We ran r²SCAN+rVV10 on rhombohedral GeAs₂Te₄ (R3̄m) and found that its bulk modulus K is 40 GPa. When TaMn2 (Fd-3m) is calculated with r2SCAN, the bulk modulus K is 137 GPa. We ran r2SCAN on hexagonal HgPb (P6₃/mmc) and found that its bulk modulus K is 40 GPa. We ran r2SCAN on rhombohedral ScW₂B₆ (R3̄m) and found that its bulk modulus K is 279 GPa.